DFT results

Task: estimate the one-shot HSE06 on r2SCAN+rVV10 orbitals and geometries result for a freestanding (111)-oriented Hf0.5Zr0.5O2 thin film 6 cation layers thick, cut from the ferroelectric orthorhombic Pca2_1 phase (polar axis c, Hf and Zr in alternate planes, with 1 × (OH⁻ added on the positive face and H⁺ added on the negative face), doped with 1 Ti for Hf per 45 Å² cell, dopants in the middle layers) (remark: not checked against measurements).
Answer: dissolution energy of rutile TiO2 with displaced host cations forming monoclinic HfO2 0.457 eV per Ti